Formula; Symmetry; System; Method; Remark; Defect formation enthalpy ΔH_f [eV]
Ti2CoCu; P4mm; neutral Ti vacancy (site 3 of 6), 48-atom cell, from the pure elements; GAM; doubtful: it includes the strain energy of another functional's geometry; 4.12
Hf3Au2Al; Fd-3m; neutral Au-on-Al antisite, 24-atom cell, from the pure elements; GGA-PBEsol; -; 0.85
Zr6CoSn2; No. 189; neutral Zr antisite on the Sn site (Zr_Sn), relative to the pure elements, supercell of 27 atoms; optB86b-vdW; doubtful: it includes the strain energy of another functional's geometry; 1.72
Sr2PtZn7; P-4m2; neutral Xe interstitial, 30-atom cell, from the pure elements; HSE; doubtful: it includes the strain energy of another functional's geometry; 7.08
InGa6P3As4; No. 160; neutral As antisite on the P site (As_P) (site 2 of 3), relative to the pure elements, supercell of 42 atoms; HSE; doubtful: it includes the strain energy of another functional's geometry; 0.18
Sr2PtNiO6; No. 148; neutral Sr vacancy (V_Sr), relative to the pure elements, supercell of 40 atoms; HSE; doubtful: it includes the strain energy of another functional's geometry; 10.04
CeNiB4; I4/mmm; neutral Ce vacancy (20-fold site), 24-atom cell, from the pure elements; N12; doubtful: it includes the strain energy of another functional's geometry; 6.73
SrAgIn2Sn; No. 107; neutral Sr vacancy (V_Sr), relative to the pure elements, supercell of 25 atoms; GGA-PBEsol; -; 2.83